DFT results

## nitrogen vacancy with an added hydrogen atom near the interface of Al<sub>2</sub>SiO<sub>5</sub> deposited on GaN(0001), 0.8 Å inside GaN from interface 2, Al<sub>2</sub>SiO<sub>5</sub>/GaN on the (000-1) N face
HISS results
remark: one site in one model; one charge is only metastable; the glass itself may hold the carrier; its depth differs with its charge; the same calculation in HSE06 missed its lab check
transition level above valence band of GaN (-1/-2): 4.62 eV

## C on N's site near the interface of Al2O3 on GaN(0001), 1.5 Å into the GaN from interface 1, the Ga face, (0001), of GaN against Al2O3
HSE06 results
remark: one site in one model; a metastable level; this method missed its lab check
transition level above valence band of GaN (+1/0): 0.36 eV
transition level above valence band of GaN (0/-1): 0.77 eV

## vacant Al site close to the coherent, pseudomorphic Al<sub>0.25</sub>Ga<sub>0.75</sub>N/GaN(0001) interface, depth 4.2 Å in Al<sub>0.25</sub>Ga<sub>0.75</sub>N from interface 1, GaN Ga-face (0001) contacting Al<sub>0.25</sub>Ga<sub>0.75</sub>N, bonded to 4 N
TASK results
remark: one site in one model; a metastable level in HSE06; the defect moves or rebonds away from this site; the same calculation in HSE06 missed its lab check
transition level above valence band of GaN (+3/0): 0.16 eV

## N substituting for O near the SiO<sub>2</sub>/GaN interfaces on both polar faces, 0.7 Å from the Ga-face GaN (0001) interface (interface 1) into the amorphous SiO<sub>2</sub>, bonded to 2 Ga + 1 Si
HISS results
remark: one site in one model; the same calculation in HSE06 missed its lab check
transition level above valence band of GaN (+1/0): 1.17 eV
transition level above valence band of GaN (0/-1): 2.47 eV

## an N vacancy with added F near the interface of Si3N4 on the polar faces of GaN, 1.4 Å into the GaN from interface 1, the Ga face, (0001), of GaN against Si3N4
HISS results
remark: one site in one model; a metastable level in HSE06; the same calculation in HSE06 missed its lab check
transition level above valence band of GaN (+2/+1): 3.43 eV
transition level above valence band of GaN (+1/0): 2.77 eV